First-principles data

At the ωB97M-V//r²SCAN+rVV10 level, the reaction Hf(CF3COO)4* + 4 H* (on O) → Hf vacancy holding 4 H + Hf(CF3COO)4(g) at a top Hf atom (originally bonded to 5 O) on bare amorphous HfO2 (1.19 nm² cell) (remark: not checked against measurements; a state may be metastable; crowded by its periodic images; one patch of a glass that a learned potential made) shows an E_des of the etch product of 4.59 eV.

At the r²SCAN on HSE06 geometries level, Ga on N's site in wurtzite GaN [P63mc] (charge +1, spin 3/2, about C3v symmetry, nucleus: Ga with 3 N at 1.92 Å and 1 Ga at 2.33 Å, 2.33 Å from the atom with the most spin, mean of 3 alike) (remark: the isotropic part lacks core polarization; in a test radical the isotropic part was over 25% off the all-electron value) shows an isotropic hyperfine parameter a(⁶⁹Ga) of 108 MHz and an anisotropic part (A∥ − a_iso)/2 of the ⁶⁹Ga hyperfine interaction of 24.7 MHz.

At the harmonic transition-state theory on rev-vdW-DF2 level, MoOCl4(ads) → MoOCl3(ads) + Cl(ads) on Mo(110) at a NH precoverage of 5.3 nm⁻² (surface cell area 1.12 nm²) (remark: this method missed its lab check on clean surfaces' barriers; the layer rearranges into a higher form than its reference, and a lower one may exist; a pose with a barely broken bond is lower; an adsorbed state may be short-lived; it may split as it lands; no saddle, as the path falls straight to the products; may be too fast, as any rise to the separated fragments isn't counted) shows a log10 of the forward rate coefficient in s⁻¹ at 200 °C of 12.5, a log10 of the forward rate coefficient in s⁻¹ at 300 °C of 12.4 and a log10 of the forward rate coefficient in s⁻¹ at 400 °C of 12.4.

According to one-shot HSE06 on r²SCAN+rVV10 orbitals and geometries, a free-standing (110) film of 6 cation layers cut from α-PbO2-type (Pbcn) TiO2 (indexed on a 4.5 × 5.5 × 4.9 Å cell, bare) (remark: this method missed its lab check; the k-mesh can miss a band edge) has a mean bulk-based ionization potential (IP) of the top and bottom surfaces of 8.18 eV.

According to r²SCAN, AuBe [P213] (r2SCAN structure) has a ballistic conductance per unit area across the (001) plane of 0.547 ×10¹⁵ S/m², a ballistic conductance per unit area across the (110) plane of 0.546 ×10¹⁵ S/m² and a ballistic conductance per unit area across the (111) plane of 0.557 ×10¹⁵ S/m².

According to binary-encounter-Bethe (BEB) theory on Hartree-Fock orbitals with an ωB97M-V threshold, gaseous TaBr (name: tantalum monobromide) (remark: not checked against measurements; its ionization threshold is unsure; Hartree-Fock's electronic state may differ from DFT's; a ground state's spin is unsure) has a total ionisation cross section σ_ion for 8 eV electrons of 0.0934 Å², a total ionisation cross section σ_ion for 10 eV electrons of 0.669 Å², a total ionisation cross section σ_ion for 12 eV electrons of 1.52 Å², a total ionisation cross section σ_ion for 15 eV electrons of 3.35 Å², a total ionisation cross section σ_ion for 20 eV electrons of 5.77 Å² and a total ionisation cross section σ_ion for 30 eV electrons of 8.23 Å².

According to harmonic transition-state theory on RPBE//rev-vdW-DF2, CH3OH(ads) → CH2OH(ads) + H(ads) on Rh(111) at a CH2CHCH2 precoverage of 3.0 nm⁻² (surface cell area 1.01 nm²) has a 300 °C reverse rate constant per site at unit coverages, log10(k/s⁻¹) of 8.5.

According to r²SCAN+rVV10, the reaction BH3(g) + H* → BH2* + H2(g) (exchange with a surface group; the two bonds swap partners) at a surface Si atom on H-terminated Si(001)-(2×1) under −1.5% in-plane strain (2.29 nm² surface cell) (remark: not checked against measurements; a higher saddle may lie on the way; no saddle was found) has an activation energy from the adsorbed state of 0.82 eV.

According to GGA-PBEsol, the step along [1-11] on the (110) surface of tungsten disilicide (WSi2) (C11b structure, unreconstructed, one layer high, from the vicinal (3 2 -1) surface with terraces 9.8 Å wide, second lowest-energy edge termination in PBEsol at midway chemical potentials, whose least coordinated atom is Si with 5 neighbours, with 1 more Si atom per period than the crystal and its terraces would have, mean over the Si atoms with 8 neighbours within 3.13 Å) has an atomic shift from the bulk-truncated position perpendicular to the vicinal plane (positive toward the vacuum) of 0.00 Å and an average bond length change relative to bulk of -0.1 %.

At the r²SCAN level, hydrogen interstitial defect in a-In-Zn-O, In/Zn = 1/5 (-1 charge state, OH with O bonded to Zn×3 (1.98/2.01/2.08 Å), d(H···O) = 1.71 Å to the next O) (remark: a learned potential made the glass; this method's wavenumbers just missed their lab check) shows an O-H stretching vibration wavenumber without anharmonic correction of 3077 1/cm, a bond length d(O-H) of 0.996 Å and a net atomic charge of H from Bader analysis of 0.61 e.

According to RPBE, Co at the Cu(111)/TiN(111) coincidence interface with N-terminated TiN (interfacial solute density of one atom per 0.66 nm², 4:3 surface cells in coincidence at 30°, TiN side strained by -2.4% and -2.4%) (remark: not checked against measurements; an idealized interface, with no sites tried inside the TiN) has a segregation energy at the preferred site with respect to the substitutional position in bulk Cu (negative = exothermic) of -0.31 eV.

According to rev-vdW-DF2, atomic O adsorbed on Ir(111) precovered with 1.2 (MeCp) per nm² (surface cell area 1.61 nm²) has a Bader net charge Q_ads of -0.80 e, a work function change upon adsorption, ΔΦ of 0.04 eV and a highest unscaled harmonic adsorbate frequency ω_max of 486 1/cm.

At the r²SCAN+rVV10 level, N2O on am-SiO2 with a surface OH concentration of 4.1×10¹⁴ cm⁻² (adsorbed without dissociation, 0.69/nm²) (remark: one small patch, and a learned potential made the glass; the surface is metastable, as it has a lower form) shows a shortest O-H···N hydrogen bond length, from surface H to acceptor N of 1.98 Å, a largest change in N-O bond length on adsorption of -0.007 Å and a largest change in d(N–N) from the free to the adsorbed molecule of -0.001 Å.

According to r²SCAN, a Zn atom (bonded to 4 O; 3.06 Å from the defect) at an O vacancy (charge +2; the missing O was bonded to 2 In and 2 Zn; nearest metals Zn at 2.3 Å, In at 2.5 Å, Zn at 3.1 Å, Ga at 3.3 Å and In at 3.3 Å) in InGaZnO4 (amorphous, low density, 5.24 g/cm³) (remark: not checked against measurements; a learned potential made the glass; without the cell's charged background, about 0.2 eV higher per unit of positive charge; with the core hole its sign may differ) has an initial-state zinc 1s core-electron binding energy minus its mean value in the film without defects of 0.03 eV and a Zn 1s binding energy shift without final-state effects, relative to the same atom in the absence of the defect of 0.38 eV.

According to GGA-PBEsol, Ge-doped monoclinic Hf0.5Zr0.5O2 (P21/c) with 6.25% of cation sites substituted (epitaxially strained to the (001) plane of the polar phase at -3% biaxial strain, in its own lowest-energy orientation, single Hf15Zr15Ge2O64 SQS) (remark: not checked against measurements) has a relative energy (polar Pca2_1 film = 0) of -58.2 meV per formula unit.

At the r²SCAN level, ZnO (space group P63mc) doped with 1.2×10²¹ cm⁻³ Y (2.78% of the Zn sublattice) (periodic dopants in the neutral charge state, lattice vectors of the r2SCAN-relaxed undoped host, spin-orbit effects omitted) (remark: not checked against measurements) shows an EF − EC (undoped host with the same number of electrons in jellium) of 1.222 eV.

At the ωB97M-V/SMD//B3LYP-D4 level, the second intermediate in the aqueous cleavage of the Si-N bond of SiF3-NHSiH3 (a cluster model of silicon nitride) by water (helped by H2PO4⁻) (3 further explicit waters, etchant at 1 mol/L, associative path; at this point: adduct) shows a Wiberg index of the scissile Si–N bond to the leaving group of 0.46, an IAO charge on the central Si atom of 2.00 e, an IAO charge q(N) of the leaving atom of -0.95 e and a Si–O Wiberg index for the newly created bond of 0.67.

At the RPBE//rev-vdW-DF2 level, CH2NCH2CH2N(a) → CHNCH2CH2N(a) + H(a) on NiAl(110)-Al/Ni (remark: not checked against measurements) shows an energy of reaction with all species adsorbed separately of 0.04 eV.

According to a collision-limit estimate on PBE0-D3(BJ), the gas-phase reaction Mn(dmamp)2 → Mn(dmamp) + dmamp (dmamp: 1-dimethylamino-2-methyl-2-propoxo) (remark: not checked against measurements; the functionals disagree widely) has a log10 of the upper limit to the high-pressure-limit rate constant (s⁻¹) at 200 °C of -22.8, a log10 of the upper limit to the high-pressure-limit rate constant (s⁻¹) at 300 °C of -15.0 and a log10 of the upper limit to the high-pressure-limit rate constant (s⁻¹) at 400 °C of -9.5.

According to detailed balance with unit sticking on RPBE//rev-vdW-DF2, CH3CH2I on the (110) surface of tungsten (remark: the same calculation in rev-vdW-DF2 missed its lab check on binding energies) has a log10 of the desorption rate constant in s⁻¹ at 200 °C of 11.2, a log10 of the desorption rate constant in s⁻¹ at 300 °C of 12.0 and a log10 of the desorption rate constant in s⁻¹ at 400 °C of 12.5.

At the LAK with a full core hole on r²SCAN geometries level, an O atom (of a hydroxyl; neighbours Ga at 2.04 Å (which has 5 O), In at 2.09 Å (6 O); H at 0.982 Å; 0.98 Å from the defect) at interstitial H (charge +1; as a hydroxyl; nearest metals In at 2.7 Å, Ga at 2.7 Å, In at 2.7 Å, Ga at 2.8 Å and In at 2.9 Å) in a-In-Ga-O (cation ratio In:Ga = 1:1) (broadened by 1 eV, energy scale aligned to the experimental peak of ZnO) (remark: not checked against measurements; a learned potential made the glass; includes a lasting rearrangement of the glass) shows an O K-edge σ_abs at peak 1 of 2 of 0.97 Mb and an O K-edge XAS peak cross-section (peak 2 of 2) of 1.19 Mb.

According to scalar-relativistic r²SCAN, an isolated neutral Ne–Sn atom pair (lowest electronic state found, interaction energy divided by the bare nuclear Coulomb repulsion) (remark: not checked against measurements) has a φ(r = 1.8 Å) of 0.000629, a φ(r = 2 Å) of 0.000306, a φ(r = 2.2 Å) of 0.000143, a φ(r = 2.4 Å) of 6.11e-05, a φ(r = 2.6 Å) of 2.04e-05 and a φ(r = 2.8 Å) of 1.51e-06.

According to binary-encounter-Bethe (BEB) theory on Hartree-Fock orbitals with an ωB97M-V threshold, gaseous Mg(NMe2) (name: (dimethylamido)magnesium) (remark: not checked against measurements) has a total ionisation cross section σ_ion for 50 eV electrons of 11.3 Å², a total ionisation cross section σ_ion for 70 eV electrons of 11.5 Å², a total ionisation cross section σ_ion for 100 eV electrons of 10.9 Å², a total ionisation cross section σ_ion for 200 eV electrons of 8.31 Å², a total ionisation cross section σ_ion for 500 eV electrons of 4.74 Å² and a total ionisation cross section σ_ion for 1000 eV electrons of 2.84 Å².

At the HSE06 on r²SCAN+rVV10 geometries level, wurtzite ZnO with Mg on 16.7% of the cation sites ((0001) film at +2% biaxial strain, one quasi-random Zn40Mg8O48 cell, lowest unconstrained path found for polarization reversal in 48 formula units) shows a theoretical energy gap (at the transition state) of 2.98 eV.

At the HSE06 ΔSCF level, a Ga atom (bonded to 5 O at 1.89 to 2.03 Å; 2.1 Å from the defect's centre; 2.5 Å into the amorphous InGa3Zn2O8 from the interface) at an O vacancy (charge 0; 2.5 Å into the amorphous InGa3Zn2O8 from the interface) in a stack of amorphous HfO2 on amorphous InGa3Zn2O8 (remark: atoms' shifts narrowly missed their lab check; one small model of the interface) shows a Ga 2p BE shift (reference: mean peak position inside the amorphous InGa3Zn2O8, defect absent) of -0.36 eV.

According to transition-state theory on r²SCAN+rVV10, the reaction C=C + H2O → C(OH)-CH of one molecule with one C=C bond in a-C:H (36 at.% H, C96H54) (at one 1.35 Å bond picked for a low transition state, with the attacked C bonded to 3 C, and the double bond's other C to 3 C at angles of 109° and 115° to the bond) (remark: not checked against measurements; the glass is a bond-switching model; no tunnelling or back reaction) has a decadic logarithm of the kinetic prefactor in s⁻¹ with the zero-point vibrational term at 25 °C of 14.3, a lg k at 400 °C (rate constant k in s⁻¹, reactant molecule already beside the bond) of -0.6, a log10 of the number of reactions per bond per second at 400 °C when equilibrated with the gas at 1 bar of -6.7, a decadic logarithm of the kinetic prefactor in s⁻¹ with the zero-point vibrational term at 400 °C of 13.4, a lg k at 900 °C (rate constant k in s⁻¹, reactant molecule already beside the bond) of 5.1 and a log10 of the number of reactions per bond per second at 900 °C when equilibrated with the gas at 1 bar of -1.3.

According to rev-vdW-DF2, acac-covered Ru(10-15) (1.35 nm² cell, acac: acetylacetonate) has a φ (coverage 3.0 nm⁻²) of 3.30 eV, an average QTAIM (Bader) charge per adsorbate at 3.0 nm⁻² of -0.75 e, a φ (coverage 4.4 nm⁻²) of 3.58 eV and an average QTAIM (Bader) charge per adsorbate at 4.4 nm⁻² of -0.61 e.

According to rev-vdW-DF2, PtF5 adsorbed on Si-terminated PtSi(011) (axes b < a < c) (remark: this method missed its lab check; some starts fell apart, so it may be short-lived) has an adsorption energy, with more negative values meaning stronger binding of -6.39 eV and an E_form (ref. Pt(s), HF(g), H2(g)) of 1.47 eV.

At the ωB97M-V//ωB97X-D3(BJ) level, the gas-phase dissociative ionization e⁻ + MoMeF5 → MoMeF4⁺ + F + 2 e⁻ (remark: not checked against measurements; a ground state's spin is unsure) shows a thermochemical threshold at 0 K of 12.50 eV.

According to r²SCAN, F on Si's site in FeSi-type RuSi [P213] has a Bader charge on F for defect charge state q = +1 of -0.68 e, a Bader charge on F for defect charge state q = 0 of -0.69 e and a Bader charge on F for defect charge state q = -1 of -0.70 e.

At the rev-vdW-DF2 level, the elementary step SiCl3CH3* + * → SiCl2CH3* + Cl* on TaSi2(10-12) with Si termination (remark: this method missed its lab check) shows an activation energy from the adsorbed reactant of 0.57 eV and an apparent activation barrier, referenced to the gas-phase reactant of 0.13 eV.

According to detailed balance with unit sticking on rev-vdW-DF2, SiClI3 adsorbed on δ-Ni2Si(100) (b < a < c setting) with Ni termination (remark: this method missed its lab check on binding energies; some starts fell apart, so it may be short-lived) has a log10 of the desorption rate constant in s⁻¹ at 200 °C of -2.0, a log10 of the desorption rate constant in s⁻¹ at 300 °C of 1.3 and a log10 of the desorption rate constant in s⁻¹ at 400 °C of 3.6.